Calculated properties

r2SCAN with semicore states gives an O atom (bonded to 2 In and 1 Zn at 1.90 to 2.03 Å) in low-density non-crystalline InGaZnO4 (mass density 4.75 g/cm³) (defect-free, quenched sample 2) (remark: such values missed their lab check; a learned potential made the glass) a quadrupole coupling C_Q of ¹⁷O of 5.42 MHz.

r²SCAN predicts that InP (space group F-43m) doped with Te to 1.2×10²¹ cm⁻³ (6.25% substitution of P) (periodic array of neutral dopants, at the undoped r2SCAN+rVV10 lattice, no spin-orbit coupling) (remark: not checked against measurements; the sampled k-points may miss some valleys) has a Fermi level above the conduction band edge (undoped host with as many electrons in jellium) of 1.031 eV.

r2SCAN+rVV10 predicts that NH2 on the chlorinated rutile TiO2(110) surface carrying 2.6 terminal and 2.6 bridging Cl atoms per nm² (coverage 0.87 per nm², intact) has a net Bader charge on the adsorbate of 0.00 e, a vacuum level shift on adsorption of -0.32 eV and a magnitude of the adsorbate's Hirshfeld spin moment of 0.78 μB.

r2SCAN+rVV10 predicts that tetragonal ZrO2 (P42/nmc) whose cation sites are 6.25% Al and 3.12% Ge and whose O sites are 1.56% vacant for charge compensation (stress-free, one quasi-random Zr29Al2GeO63 cell) has a volume per cation site of 33.36 Å³.

r2SCAN on r2SCAN+rVV10 geometries gives a Si atom (in a molecule with no bond to the surface; bonded to N and 3 C) of intact adsorbed trimethyl(pyrrolidino)silane on (101) surface of α-cristobalite SiO2 with a single-silanol density of 4.9 nm⁻² (coverage 0.61 per nm²) a Bader charge of Si (ground state) of 2.85 e, a Bader charge of Si (with the core hole, counting its charge) of 2.09 e and an adsorbate's gain of Bader electrons with the core hole (which overstates the charge transfer) of 0.06.

scalar-relativistic CCSD(T) gives a free pair of neutral nitrogen and germanium atoms (lowest electronic state found, head-on collision, by centre-of-mass energy) (remark: not checked against measurements) a distance of closest approach (at 1 eV) of 1.323 Å, a distance of closest approach (at 3 eV) of 1.275 Å, a distance of closest approach (at 10 eV) of 1.166 Å, a distance of closest approach (at 30 eV) of 1.008 Å, a distance of closest approach (at 100 eV) of 0.781 Å and a distance of closest approach (at 300 eV) of 0.568 Å.

r²SCAN predicts that ZrO2 with the antipolar Pbca structure (clamped to the polar phase's (001) plane at 0% biaxial strain, in its own lowest orientation) (remark: not checked against measurements) has a shortest edge of the pseudocubic cell of 5.047 Å, a middle edge of the pseudocubic cell of 5.072 Å and a longest edge of the pseudocubic cell of 5.286 Å.

harmonic transition-state theory on rev-vdW-DF2 predicts that the reaction C6H6* → cyclo[CCHCHCHCHCH]* + H* on Mo(110) (remark: this method missed its lab check on barriers) has a log10 of the forward rate constant in s⁻¹ (200 °C) of 5.6, a log10 of the forward rate constant in s⁻¹ (300 °C) of 6.9, a log10 of the forward rate constant in s⁻¹ (400 °C) of 7.9, a log10 of the backward rate constant in s⁻¹ (300 °C, per site at unit coverages) of 7.3 and a log10 of the reaction probability per collision from the gas (300 °C) of 0.0.